| compound | symmetry | system | method | remark | result |
|---|---|---|---|---|---|
| ZB indium phosphide | - | N in an interstitial position (N_i) | r²SCAN+rVV10 with HSE06 band edges | a lower state may be missing; such peaks were too low in GaN | emission peak if radiative (electron capture at charge +1) 0.53 eV |
| β-silicon nitride | No. 176 | substitutional Ce impurity at the Si site (Ce_Si) | r²SCAN with HSE06 band edges | such peaks were too low in GaN; not checked against measurements | emission peak if radiative (hole capture at charge -1) 2.74 eV |
| zinc-blende cadmium sulfide | No. 216 | As in an interstitial position (As_i) | r²SCAN with HSE06 band edges | a lower state may be missing; a charge may not be stable; such peaks were too low in GaN | emission peak if radiative (electron capture at charge +2) 0.89 eV |
| sphalerite zinc telluride | - | substitutional Co impurity at the Zn site (Co_Zn) | r²SCAN+rVV10 with HSE06 band edges | such peaks were too low in GaN; this method missed its lab check on levels | emission peak if radiative (hole capture at charge -1) 1.26 eV |